| compound | space group | case | experiment | functional | remark | strong-absorption onset (α = 10 μm⁻¹) [eV] | optical reflectivity at a wavelength of 589 nm [%] | refractive index n (λ = 589 nm) | extinction coefficient k at 589 nm | refractive index n (λ = 193 nm) | extinction coefficient k at 193 nm |
|---|---|---|---|---|---|---|---|---|---|---|---|
| Mg4SSe2Te | C2, no. 5 | - | - | GW (G0W0 from HSE06) | - | 5.159 | 12.63 | 2.103 | 0.000 | 3.200 | 1.235 |
| LuScCu2O2Se2 | P4mm | -4.5% uniaxial strain along [110], other dimensions held | - | HSE06 hybrid DFT | - | 3.163 | 23.98 | 2.920 | 0.000 | 2.810 | 1.362 |
| Na2TeF6 | P-31m, no. 162 | ordering with P-31m symmetry, 33% of pairs unlike | - | HSE06 hybrid DFT | - | 3.623 | 9.706 | 1.905 | 0.000 | 2.361 | 0.248 |
| Sn2LaTaO6 | R-3, no. 148 | - | - | DFT (PBEsol) | - | 2.908 | 22.52 | 2.806 | 0.000 | 2.024 | 1.830 |
| N | C2221 | at 1 GPa | N2 (solid) at ambient pressure: refractive index = 1.22 (at 488 nm, 60 K) | r2SCAN+D3(BJ) | - | 8.268 | 3.666 | 1.474 | 0.000 | 1.636 | 0.000 |
| Hf2SiGeO8 | I-4m2, no. 119 | - | - | ωB97X | - | 12.81 | 6.107 | 1.657 | 0.000 | 1.727 | 0.000 |
| Cs2PbZn2S4 | C2/m, no. 12 | under biaxial strain of +1.6% in the (001) plane | - | r2SCAN meta-GGA | - | 3.288 | 19.04 | 2.549 | 0.001 | 1.748 | 1.194 |
| Cu2ZnSiS4 | Pmn21 | +1.5% uniaxial strain along [001], other dimensions held | - | DD-r2SCANH | - | 4.009 | 19.54 | 2.584 | 0.000 | 2.762 | 1.194 |
| ordered MgSe0.5S0.5 | Pmc2_1, no. 26 | - | - | GW (G0W0 from PBEsol) | - | 5.590 | 11.70 | 2.040 | 0.000 | 3.115 | 1.056 |
| CaPb2O5 | P-1 | - | - | HSE06 hybrid DFT | - | 2.528 | 19.07 | 2.527 | 0.225 | 1.720 | 0.862 |
| SiSe2 | Ibam | - | - | r2SCAN+D3(BJ) | doubtful: it relaxed to a cell whose proportions differ from the given one's by over 8% | 3.464 | 18.25 | 2.491 | 0.000 | 2.814 | 1.720 |
| magnesium telluride | F-43m, no. 216 | -4.5% uniaxial strain parallel to [111] | - | DFT-LDA | - | 3.427 | 22.27 | 2.788 | 0.006 | 1.476 | 2.515 |
| MgPb3S3Se | R3m, no. 160 | under biaxial strain of +3% in the (0001) plane | - | HSE06 hybrid DFT | - | 2.427 | 36.88 | 4.086 | 0.166 | 1.087 | 1.692 |
| Ba3As2S8 | P-3m1, no. 164 | under biaxial strain of -1.5% in the (0001) plane | - | HSE06 hybrid DFT | - | 3.963 | 16.87 | 2.394 | 0.000 | 2.931 | 1.279 |
| Ti2PtNiSi2 | R3m, no. 160 | +1.2% uniaxial strain parallel to [11-20] | - | DFT (PBEsol) | - | 1.470 | 58.01 | 5.482 | 3.194 | 1.727 | 2.532 |
| SrGeP2O8 | C2/m | +1.2% biaxial strain in the (001) plane | - | HSE06 hybrid DFT | - | 7.430 | 5.807 | 1.635 | 0.000 | 1.812 | 0.000 |